Computed values

Task: estimate the LDA result for ZnGe$_2$SiTe$_2$ in R3m (remark: without LO-TO splitting).
Answer: ω$_{max}$(Γ) 385 cm^-1

Task: estimate the PBE result for NbTiSi$_2$ in Immm (remark: without LO-TO splitting).
Answer: ω$_{max}$(Γ) 380 cm^-1

Q: What does MEAM (force field) give for Fe$_3$Mn in Cmmm (remark: without LO-TO splitting)?
A: The ω$_{max}$(Γ) is 272 cm^-1.

Task: estimate the PET-MAD-S 1.6 (machine-learned potential) result for Th2SiGe in Pmc21 (remark: without LO-TO splitting).
Answer: ω$_{max}$(Γ) 282 cm^-1